First-principles data

formula; symmetry; case; method; remark; result
3C-SiC; F-43m; P on Si's site next to a vacancy of Si, 3C polytype, charge -1, Cs symmetry, local vibrational mode: the highest of 3, mainly a stretch of C-P; DFT-r2SCAN; may lie within the host's longitudinal optical band; "fraction of the mode's kinetic energy on a C atom 1.70 Å from the defect's P atom 0.69; fraction of the mode's kinetic energy localized on the defect's P atom 0.13"
hexagonal La2O3; P-3m1; Hf on La's site next to interstitial H, charge +2, C1 symmetry, local vibrational mode: the 3rd highest of 3 found about its light atoms, a bend or wag of H across its bond to O; DFT-r2SCAN; -; "fraction of the mode's kinetic energy localized on the defect's H atom 0.97; angle between the c axis and the displacement of the defect H atom 39 degrees"
bixbyite indium(III) oxide; Ia-3, No. 206; N_O–Si_In center, charge +4, C1 symmetry, local vibrational mode: the highest of 6 found about its light atoms, shared by the defect's Si and N; DFT-r2SCAN; the defect has a further local mode, which wasn't calculated; "fraction of the mode's kinetic energy localized on the defect's N atom 0.63; fraction of the mode's kinetic energy localized on the defect's Si atom 0.13; fraction of the mode's kinetic energy on one O atom 1.44 Å from the defect N atom 0.12; fraction of the mode's kinetic energy on one O atom 1.49 Å from the defect N atom 0.07; fraction of the mode's kinetic energy on one O atom 1.61 Å from the defect Si atom 0.05; angle of the mode eigenvector to a ⟨110⟩ axis at the defect's nitrogen atom 11 degrees"
monoclinic HfO2; P21/c; Si on Hf's site next to Ti on Hf's site, charge -1, C1 symmetry, local vibrational mode: the 2nd highest of 3, mainly a stretch of O-Si; DFT-r2SCAN; -; "fraction of the mode's kinetic energy on one O atom 1.65 Å from the defect Si atom 0.52; fraction of the mode's kinetic energy localized on the defect's Si atom 0.20; fraction of the mode's kinetic energy on one O atom 1.64 Å from the defect Si atom 0.11; fraction of the mode's kinetic energy on one O atom 1.66 Å from the defect Si atom 0.10"
cubic scandia; Ia-3, No. 206; N_O–v_Sc center, charge +4, C1 symmetry, local vibrational mode: the 4th highest of 5 found about its light atoms; DFT-r2SCAN; -; "fraction of the mode's kinetic energy localized on the defect's N atom 0.64; fraction of the mode's kinetic energy on one O atom 1.28 Å from the defect N atom 0.14; fraction of the mode's kinetic energy on one O atom 1.25 Å from the defect N atom 0.11; fraction of the mode's kinetic energy on one O atom 1.23 Å from the defect N atom 0.10; angle of the mode eigenvector to a ⟨110⟩ axis at the defect's nitrogen atom 18 degrees"
wurtzite beryllia; P63mc, No. 186; B_Be–H_i center, charge -4, C1 symmetry, local vibrational mode: the 2nd highest of 2, a bend or wag of H across its bond to B; DFT-r2SCAN; the structure may be metastable in r2SCAN; "fraction of the mode's kinetic energy localized on the defect's H atom 0.85; fraction of the mode's kinetic energy localized on the defect's B atom 0.06; fraction of the mode's kinetic energy on one O atom 1.52 Å from the defect B atom 0.06; angle between the c axis and the displacement of the defect H atom 70 degrees"
monoclinic zirconium dioxide; P21/c, No. 14; N_O–Sc_Zr center, charge +4, at a 3-fold site of O, C1 symmetry, local vibrational mode: the 2nd highest of 2; DFT-r2SCAN; the structure may be metastable in r2SCAN; "fraction of the mode's kinetic energy localized on the defect's N atom 0.63; proportion of the vibrational mode's kinetic energy carried by an O neighbour 1.40 Å away from the N of the defect (greater share of 2 such neighbours) 0.17; kinetic energy distribution (KED) fraction for the more weakly contributing of 2 O atoms located 1.40 Å from the defect N 0.08; fraction of the mode's kinetic energy on one O atom 1.50 Å from the defect N atom 0.04"
2H-tungsten diselenide; -; v_Se–H_i center, 2H polytype, at the measured lattice, charge 0, Cs symmetry, local vibrational mode: the 3rd highest of 3, a bend or wag of H across its bonds to W and W; DFT-r2SCAN; -; "fraction of the mode's kinetic energy localized on the defect's H atom 0.97; angle between the c axis and the displacement of the defect H atom 74 degrees"
wurtzite GaN; P63mc; Be on Ga's site next to interstitial F, charge -1, Cs symmetry, local vibrational mode: the highest of 7, shared by the defect's Be and F; DFT-r2SCAN; -; "fraction of the mode's kinetic energy localized on the defect's Be atom 0.52; fraction of the mode's kinetic energy localized on the defect's F atom 0.18; fraction of the mode's kinetic energy on one N atom 2.07 Å from the defect F atom 0.09; fraction of the mode's kinetic energy on one N atom 1.79 Å from the defect Be atom 0.04; fraction of the mode's kinetic energy on one N atom 1.80 Å from the defect Be atom 0.04; angle between the c axis and the displacement of the defect Be atom 27 degrees"
HfZrO4 (HZO); Pc, No. 7; N_O–Y_Hf center, polar orthorhombic phase, Hf and Zr in alternate (001) planes, charge +3, at a 3-fold site of O, C1 symmetry, local vibrational mode: the 2nd highest of 2, mainly a stretch of O-N; DFT-r2SCAN; -; "fraction of the mode's kinetic energy localized on the defect's N atom 0.62; fraction of the mode's kinetic energy on one O atom 1.36 Å from the defect N atom 0.28; fraction of the mode's kinetic energy on one O atom 1.34 Å from the defect N atom 0.07"
ZB indium(III) phosphide; -; P_In–H_i center, charge +1, C3v symmetry, local vibrational mode: the 2nd highest of 9 found about its light atoms, a bend or wag of H across its bond to P, 2-fold degenerate; DFT-r2SCAN; further local modes may be missing; fraction of the mode's kinetic energy localized on the defect's H atom 0.98
cubic boron arsenide; -; C_As–Si_B center, charge 0, C3v symmetry, local vibrational mode: the 8th highest of 9, 2-fold degenerate, in a phonon gap; DFT-r2SCAN; -; "mode kinetic energy fraction on As at 2.33 Å from the defect Si atom (2nd highest value among 3 such neighbors) 0.03; mode kinetic energy fraction on As at 2.33 Å from the defect Si atom (3rd highest value among 3 such neighbors) 0.03"
CuAu-I ordered As2GaIn; -; v_In–H_i center, In and Ga in alternate (001) planes (the real alloy is mostly random), charge -2, Cs symmetry, local vibrational mode: the 3rd highest of 3, a bend or wag of H across its bond to As; DFT-r2SCAN; -; "fraction of the mode's kinetic energy localized on the defect's H atom 0.96; fraction of the mode's kinetic energy on one As atom 1.51 Å from the defect H atom 0.02; angle between the c axis and the displacement of the defect H atom 33 degrees"
zinc-blende ZnSe; -; Cl_Se–N_Se center, charge 0, Cs symmetry, local vibrational mode: the 4th highest of 4, mostly of atoms other than the defect's N; DFT-r2SCAN; may lie within the host's longitudinal optical band; "fraction of the mode's kinetic energy on a Zn atom 1.92 Å from the defect's N atom 0.25; kinetic energy fraction of the mode localized on the larger contributor of the 2 Zn neighbors at 1.97 Å from the defect N 0.18; mode KE fraction on one Zn at 1.97 Å from defect N (lower of 2 values) 0.18; fraction of the mode's kinetic energy on a Zn atom 1.99 Å from the defect's N atom 0.17"
2H-aluminum nitride; -; N_i–N_i center, charge +2, Cs symmetry, local vibrational mode: the 3rd highest of 4, mainly a stretch of N-N; DFT-r2SCAN; -; "proportion of the vibrational mode's kinetic energy carried by the other atom of the defect's N pair 0.47; modal KE fraction (N neighbor, 1.37 Å from defect N) 0.39; fractional contribution of one of the defect's two nitrogen atoms to the kinetic energy of the mode 0.06; modal KE fraction (N neighbor, 1.34 Å from defect N) 0.05; angle of the mode eigenvector to the crystallographic c axis at the second of the defect's two nitrogen atoms 70 degrees"
C-type yttria; -; Hf_Y–O_i center, charge -2, C1 symmetry, local vibrational mode: the 2nd highest of 3; DFT-r2SCAN; may lie within the host's longitudinal optical band; "modal KE fraction (O neighbor, 2.50 Å from defect O) 0.33; fraction of the mode's kinetic energy localized on the defect's O atom 0.17; kinetic energy fraction of the mode localized on an O atom near the defect 0.11; modal KE fraction (O neighbor, 2.53 Å from defect O) 0.07; modal KE fraction (O neighbor, 2.65 Å from defect O) 0.04; modal KE fraction (O neighbor, 2.72 Å from defect O) 0.03"